Calculated properties

When chalcopyrite MgSnP2 is calculated with hybrid DFT (HSE06), the HSE06 Fermi surface complexity factor for electrons is 0.9, the HSE06 electron effective mass along the lightest direction is 0.18 m_0, the maximum eigenvalue of the electron effective mass tensor at the HSE06 level is 0.19 m_0, the smallest HSE06-calculated vertical energy difference between the electron band and the next band near the CB edge is 0.07 eV, the assured Fermi surface complexity factor for electrons from HSE06 is 0.9 and the assured electron density-of-states effective mass (HSE06) is 0.17 m_0.

When the (1 3 0) ordered ZnSe0.8S0.2 surface (I-4) is calculated with DFT (r2SCAN), the surface energy per unit area is 0.6 J/m^2.

When MnCo5Ga6 (Immm) is calculated with r2SCAN, for the best-conducting or the mean polarisation (remark: above a zero of ε1 at 0.86 eV that is too damped to count), the lowest plasmon resonance energy (max-conductivity or avg. polarization) is 18.31 eV.

When ZnAlAsS (R3m) is calculated with DFT (r2SCAN), the atomic volume is 21 Å³ per atom.

When intermetallic Ti2NbPd (Fm-3m) is calculated with r2SCAN+rVV10, the shear modulus is 57 GPa and the elastic modulus (E) is 152 GPa.

When CuPt-ordered Ga0.5Al0.5As (R3m) is calculated with HSE06+D3, the enthalpy of formation is -0.5 eV/atom.

We ran AMSET without the carriers' screening of phonons (r2SCAN's bands fitted to HSE06's, with spin-orbit coupling) on MgBe2Se3 (Cmc21) (temperature: 900, bands: hse06, carriers: electrons, doping: 19) and found that its AMSET-predicted Seebeck coefficient α at 900 K for 10¹⁹ cm⁻³ electron doping is -522 μV/K, its n-type PF_max at 900 K calculated with AMSET is 30.8 μW/(cm K²), its AMSET power factor at 900 K and optimal electron doping along the most favourable axis is 33.1 μW/(cm K²), its AMSET peak σS² along the most favourable axis divided by σS² along the least favourable axis at equal n-type doping and 900 K is 1.1 and its zT_max (n-type, 900 K, assumed κ_lat) is 1.43.

We ran DFT (r2SCAN) on CaGeTe2 (R-3m) and found that its atomic volume is 30 Å³ per atom.

When the (1 0 1) Ca3Ga2Sn2SiO12 surface (I41/acd) is calculated with DFT (r2SCAN) (remark: may be polar), the surface energy per unit area is 1.9 J/m^2.

We ran optB86b-vdW on rhombohedral bismuth selenide (R-3m) and found that its E_exf per unit area is 22.4 meV/Å².

When tetragonal double perovskite Sr2GaSbO6 is calculated with hybrid DFT (HSE06), the atomic volume is 12 Å³ per atom.

When distrontium iridium tetroxide (I4/mmm) is calculated with DFT (r2SCAN), the ρ_calc is 7.39 g/cm³, the ΔE vs. competing phases is 27 meV/atom, the cohesive energy is 5.31 eV/atom and the electronic density of states at the Fermi level N(EF) is 0.29 per eV per atom.